Calculated properties

When a Zn atom (bonded to 4 O; 3.14 Å from the defect) at interstitial H (charge +1; as a hydroxyl; nearest metals Ga at 2.5 Å, Zn at 2.7 Å, Zn at 2.7 Å, In at 2.8 Å and Zn at 2.8 Å) in non-crystalline InGaZnO4 formed by cooling at 3 kelvin per picosecond is calculated with LAK on r2SCAN geometries (remark: such values missed their lab check; a learned potential made the glass), the quadrupole coupling C_Q of ⁶⁷Zn is -11.2 MHz.

When a Zn atom (bonded to 5 O at 1.95 to 2.47 Å) in amorphous indium gallium zinc oxide with an atomic ratio of In:Ga:Zn = 5:1:6 (defect-free, quenched sample 1) is calculated with DFT-r2SCAN (remark: such values missed their lab check; a learned potential made the glass; the sign means little, as η is near 1), the quadrupole coupling C_Q of ⁶⁷Zn is -16.3 MHz and the field-gradient asymmetry η is 0.90.

We ran HSE06 on r2SCAN geometries on a Zn atom (bonded to 4 O at 1.92 to 2.02 Å) in amorphous In-Ga-Zn oxide (In:Ga:Zn = 2:1:2) (defect-free, quenched sample 1) (remark: such values missed their lab check; a learned potential made the glass) and found that its quadrupole coupling C_Q of ⁶⁷Zn is 22.1 MHz.

When a Zn atom (bonded to 4 O; 3.12 Å from the defect) at an O vacancy (charge +2; the missing O was bonded to 1 In and 3 Zn; nearest metals In at 2.0 Å, Zn at 2.4 Å, Zn at 2.4 Å, Zn at 2.5 Å and Zn at 3.1 Å) in amorphous In-Ga-Zn oxide (In:Ga:Zn = 1:1:4) is calculated with LAK on r2SCAN geometries (remark: such values missed their lab check; a learned potential made the glass), the quadrupole coupling C_Q of ⁶⁷Zn is 18.5 MHz.

We ran HSE06 on r2SCAN geometries on a Zn atom (bonded to 4 O; to 5 O without the defect; 3.37 Å from the defect) at interstitial H (charge +1; as a hydroxyl; nearest metals Zn at 2.2 Å, Zn at 2.3 Å, In at 2.7 Å, In at 2.8 Å and Zn at 2.9 Å) in amorphous In-Zn oxide (In:Zn = 1:3) (remark: such values missed their lab check; a learned potential made the glass) and found that its quadrupole coupling C_Q of ⁶⁷Zn is -29.4 MHz.

When a Zn atom (bonded to 4 O at 1.90 to 2.39 Å) in amorphous In-Ga-Zn oxide (In:Ga:Zn = 4:1:1) (defect-free, quenched sample 1) is calculated with DFT-r2SCAN (remark: such values missed their lab check; a learned potential made the glass), the quadrupole coupling C_Q of ⁶⁷Zn is 33.0 MHz and the field-gradient asymmetry η is 0.84.

When a Zn atom (bonded to 4 O; 3.92 Å from the defect) at an O vacancy (charge +2; the missing O was bonded to 1 In and 2 Ga; nearest metals Ga at 2.1 Å, In at 2.4 Å, Ga at 2.5 Å, Ga at 3.2 Å and Ga at 3.4 Å) in amorphous indium gallium zinc oxide with an atomic ratio of In:Ga:Zn = 1:2:1 is calculated with DFT-r2SCAN (remark: such values missed their lab check; a learned potential made the glass), the quadrupole coupling C_Q of ⁶⁷Zn is -25.5 MHz and the field-gradient asymmetry η is 0.84.

When a Zn atom (bonded to 3 O; 2.45 Å from the defect) at interstitial H (charge -1; as a hydroxyl; nearest metals Ga at 2.3 Å, Zn at 2.4 Å, Zn at 2.5 Å, Ga at 2.6 Å and In at 2.8 Å) in amorphous indium gallium zinc oxide with an atomic ratio of In:Ga:Zn = 1:1:2 is calculated with DFT-r2SCAN (remark: such values missed their lab check; a learned potential made the glass; metals trap two of the electrons, and in HSE06 such forms are almost never as stable as charge +1; includes a lasting rearrangement of the glass), the quadrupole coupling C_Q of ⁶⁷Zn is 52.2 MHz and the field-gradient asymmetry η is 0.87.